Computed values

ωB97M-V/SMD//B3LYP-D4 predicts that the aqueous oxidation of the Ge-Ge bond of GeH2(OH)-GeH3 (a cluster model of germanium) by H2SO5 (3 further explicit waters, etchant at 1 mol/L, its parts already together, multistep oxidation) (remark: this method missed its lab check) has a free energy of the pre-reaction complex with respect to the isolated reactants at 25 °C of 1.1 kJ/mol, a Gibbs free energy change at 25 °C from the separated reactants to transition state 1 (Ge-O bond-forming step) of 21.6 kJ/mol, a G_rel of the 1st intermediate (adduct, T = 25 °C, referenced to separated reactants) of 16.2 kJ/mol, a relative Gibbs energy of TS2 (hydrogen transfer, 25 °C, separated reactants as zero) of 19.8 kJ/mol, a G(INT2, adduct) − G(separated reactants) at 25 °C of 10.3 kJ/mol and a Gibbs energy ΔG of the post-reactive complex relative to the reactants at infinite separation (25 °C) of -382.2 kJ/mol. HSE gives H interstitial in amorphous In-Ge-O (In:Ge = 5:1) (mean over 3 sites with 1 In around the site) (remark: a learned potential made the glass; probably too shallow; leaves out levels buried in the valence band) a position of the filled H Kohn–Sham state relative to the CBM at charge -1 of -1.78 eV. r2SCAN+rVV10 on r2SCAN geometries gives a single interstitial Mo atom in a-GeS2 (charge +4, Fermi level at mid-gap, mean over cells' lowest sites) (remark: not checked against measurements; a learned potential made the glass; the guest binds to a flaw of the glass in some cells) a formation energy in the Mo-rich limit (bulk Mo reference) of 4.01 eV and a solution energy with a gas-phase Mo atom as reference of -1.97 eV. ωB97X-D3(BJ) predicts that the exchange reaction Ga(CH3)F2(g) + Al(CH3)3(g) → Ga(CH3)2F(g) + Al(CH3)2F(g) has a Ga–F bond distance (reacting bond, first reactant) of 1.75 Å, a Mayer bond order (MBO) of the reactive Ga–F bond in the first reactant of 0.99, a net charge on the Ga atom in reactant 1 by Hirshfeld partitioning of 0.69 e, a bond distance d(Al–C) (reactant 2, reacting bond) of 1.96 Å, a MBO(Al–C) for the reacting bond in the second reactant of 1.05 and a q_Hirshfeld(Al) in reactant 2 of 0.59 e.